The vacancy–C complex (V_O–C_O) in monoclinic hafnium(IV) oxide (charge +1, spin 1/2, on the O site with 4 Hf at a mean 2.20 Å and the O site with 3 Hf at a mean 2.08 Å, about C1 symmetry, nucleus: C with 4 Hf at 2.12 to 2.37 Å, part of the defect and with the most spin) was studied in DD-PBE0 on HSE06 geometries (remark: this charge is never the stable one), where its isotropic ¹³C hyperfine coupling constant equals 28.2 MHz, its ¹³C anisotropic hyperfine parameter b (A∥ = a + 2b) equals 58.1 MHz and its Voronoi atomic spin population ρ equals 0.685 electrons.

La,Nb-codoped polar orthorhombic HfO2 (Pca2₁) with 6.25% La and 6.25% Nb on the cation sites (stress-free, one quasi-random Hf28La2Nb2O64 cell, single domain, axis 1 the long one and 3 along the polarization as counted from fluorite) was studied in GGA-PBEsol (remark: not checked against measurements), where its piezoelectric tensor component e33 equals -1.53 C/m², its piezoelectric tensor component e31 equals -1.85 C/m², its piezoelectric tensor component e32 equals -1.46 C/m², its piezoelectric tensor component e15 equals -0.26 C/m² and its piezoelectric tensor component e24 equals 0.73 C/m².

Within CCSD(T) with measured sublimation enthalpies and rev-vdW-DF2's formation energy of the solid, the reaction TiI4(g) + 6 SiH2I2(g) → TiSi2(s) + 4 SiI4(g) + 6 H2(g) is found to have a ΔH_r at 298 K of -0.69 eV.

wz-Al0.67Sc0.33N with a cation-site In concentration of 4.17% (stress-free, one quasi-random Al30Sc16In2N48 cell) was studied in r²SCAN+rVV10 (remark: this method missed its lab check), where its kt² equals 20.6 %.

The mean line of the regular In atoms inside the InP in a stack of HfO2 on InP(001) with In termination was studied in PBEsol on HSE06 geometries (remark: one small model of the interface), where its standard deviation of per-atom In 3d shifts in the initial-state approximation equals 0.05 eV.

Within r²SCAN, an In atom (with a share of the trapped electrons; neighbours O at 2.13, 2.14, 2.17 and 2.52 Å; nearest metal Ga at 2.73 Å; 2.66 Å from the defect) at interstitial H (charge -1; as a hydroxyl; nearest metals Ga at 2.4 Å, Zn at 2.6 Å, In at 2.7 Å, In at 2.7 Å and Zn at 3.0 Å) in amorphous indium gallium zinc oxide with an atomic ratio of In:Ga:Zn = 1:3:6 (remark: such values missed their lab check, which had only other elements; a learned potential made the glass; metals trap two of the electrons, and in HSE06 such forms are almost never as stable as charge +1) is found to have a ¹¹⁵In NQCC (C_Q) of 329 MHz and a η (EFG) of 0.38.

Within r²SCAN + Boltzmann transport with a constant mean free path, LaPdAs (P63/mmc) (r2SCAN structure) (remark: not checked against measurements) is found to have a transverse ordinary magnetoresistance Δρ/ρ_0 (three-axis mean, B × mean free path = 100 T·nm) of 2.1 %, a transverse ordinary magnetoresistance Δρ/ρ_0 (three-axis mean, B × mean free path = 1000 T·nm) of 140 %, a three-axis-averaged longitudinal orbital magnetoresistance at Bλ = 100 T·nm of 0.053 % and a three-axis-averaged longitudinal orbital magnetoresistance at Bλ = 1000 T·nm of 1.0 %.

The reaction Si-Si + NH3 → Si-NH2 + H-Si of one molecule with one Si-Si bond in a-SiC:H with 42 at.% H (modeled as Si40C44H60) (at one 2.33 Å bond picked as typical, with the attacked Si bonded to 1 H, 1 C and 2 Si, and the leaving Si to 3 C and 1 Si at angles of 99°, 103° and 114° to the bond) was studied in r²SCAN on r²SCAN+rVV10 geometries (remark: barely checked against measurements; the glass is a bond-switching model; other bonds change too; probably about 0.2 eV too low, to judge by coupled cluster on molecules), where its ΔE‡ relative to the molecule's lowest minimum beside the bond equals 1.68 eV.

The reaction Ru(PhEt)(Et-chd) → C16H21Ru* + H* (by C-H scission; Ru(PhEt)(Et-chd) = (1-ethyl-1,4-cyclohexadiene)(ethylbenzene)ruthenium) on bare Pt(111) (1.07 nm² cell) was studied in r²SCAN+rVV10 (remark: not checked against measurements; its electronic state is in doubt), where its reaction energy to the adsorbed products relative to the separated reactants (annealed surface) equals -3.60 eV.

Within LDA on PBEsol geometries, antisite disorder in titanium trialuminide (I4/mmm) (D022 structure, long-range order parameter 0.75, where 1 is ordered and 0 random) is found to have a DOS at E_F of 0.50 states/(eV atom) and an E − E_perfect per atom of 0.107 eV per atom.

Within r²SCAN-D4//ωB97X-D3(BJ), the gas-phase dissociation IrCp(C2H4) → IrCp + C2H4 (remark: not checked against measurements) is found to have a BDE at 0 K of 2.99 eV.

Within r²SCAN, an O vacancy holding one H in amorphous InGaZnO4 (cooled at 270 K/ps) (charge +1, with H bonded to Ga at 1.62 Å, Zn at 1.84 Å, and 2.54 Å from the nearest O) (remark: a learned potential made the glass; this method's wavenumbers just missed their lab check) is found to have a highest harmonic vibrational frequency of H of 1698 cm⁻¹ and a net Bader charge of H of -0.43 e.

A free-standing 0.61 nm diameter [111] nanowire of Al3Sc (Pm-3m) (12 atoms per repeat, as Al9Sc3) was studied in RPBE on rescaled r²SCAN geometries (remark: functionals differ widely on its moments), where its maximum atomic magnetic moment equals 0.16 μB, its min. on-site moment μ_min (negative if antiparallel to μ_max) equals 0.00 μB and its sum of local magnetic moments per 12-atom cell equals 0.56 μB.

Within DD-RSH-CAM, a substitutional K impurity at the Zr site (K_Zr) in zirconium(IV) oxide (P42/nmc) (remark: this charge state isn't settled) is found to have a d_min(K–O), q = -1 of 2.42 Å, a potassium displacement from the lattice site in the -1 charge state of 0.20 Å, a d_min(K–O), q = -3 of 2.44 Å and a potassium displacement from the lattice site in the -3 charge state of 0.02 Å.

Within rev-vdW-DF2//r²SCAN+rVV10, the reaction Al* + 3 F* + 2 Si(CH3)3(OCH3)(g) → Al vacancy + AlF(OCH3)2(g) + 2 SiF(CH3)3(g) at a top Al atom (originally bonded to 4 F and 2 O) on AlOF (amorphous) (in a rebuilt form of the surface, 1.39 nm² cell) (remark: r2SCAN+rVV10 missed its lab check on which materials etch; one site of one small amorphous model) is found to have an overall reaction energy, normalised to the number of atoms removed of 4.62 eV.

gaseous Y(NH2)2⁻ (singlet, anion of: diamidoyttrium) was studied in ωB97X-D3(BJ), where its stockholder (Hirshfeld) charge on Y equals -0.24 e and its charge on each amido ligand (Hirshfeld) equals -0.38 e.